First-principles data

Compound; Space group; System; Theory; Theoretical largest energy gap near the Fermi level [eV]; Theoretical energy separation between the highest filled and lowest empty states [eV]; net μ_spin per cell [Bohr magnetons]; Maximum local spin moment [Bohr magnetons]
Ge3N4; I-43d; C substituting for N, 1 in 16; HSEsol; 2.270; 2.270; 1; 0.408